DFT results

| Compound | Space group | Case | Method | Energy relative to the unstrained cell [meV/atom] | Uniaxial stress, positive in tension [GPa] |
|---|---|---|---|---|---|
| SnCdK2S4 | C2 | +1.6% uniaxial strain along [010] | r2SCAN | 0.188 | 0.132 |